r2SCAN predicts that Sc$_{2}$ZrRh$_{5}$Si$_{2}$ (space group P4/mbm) has a 3d orbital population per Sc atom (occupied states) of 1.7, an occupied Sc 3d band center relative to the Fermi level of -2.60 eV, a 4d orbital population per Zr atom (occupied states) of 2.9, an occupied Zr 4d band center relative to the Fermi level of -2.85 eV, a 4d orbital population per Rh atom (occupied states) of 8.4 and an occupied Rh 4d band center relative to the Fermi level of -3.20 eV.
r2SCAN predicts that La2Pd3Ge (space group Fmmm) has a 4s orbital population per Ge atom (occupied states) of 1.4, an occupied Ge 4s band center relative to the Fermi level of -8.64 eV, a 4p orbital population per Ge atom (occupied states) of 2.8 and an occupied Ge 4p band center relative to the Fermi level of -2.48 eV.